Computed values

Within r²SCAN, Ca2BN2Cl (Pnma) is found to have an electron Frohlich coupling of 1.86, an electron polaron binding of 100 meV, an electron polaron mass of 0.65 m_e and a mean longitudinal polar phonon of 52 meV.

Holes in the valence band of monoclinic ZrGe2F8 (C2/m, monoclinic) was studied in HSE06 with spin–orbit coupling, where its highest power factor over relaxation time (300 K) equals 18 ×10¹⁰ W/(m K² s), its highest power factor over relaxation time (600 K) equals 28 ×10¹⁰ W/(m K² s) and its highest power factor over relaxation time (900 K) equals 30 ×10¹⁰ W/(m K² s).

triclinic MgMnV(PO4)2F2 (P-1, triclinic) (T = 300 K) was studied in r²SCAN+U, where its cubic forces at classical thermal displacements percent of harmonic equals 14, its four phonon percent of heat carrying phonons scattering equals 14 and its tunnelling percent of conductivity equals 9.

Within r²SCAN, tetragonal CuBO2 (I-42d, tetragonal) is found to have an isochoric specific heat at 298 K of 0.590 J/(g K).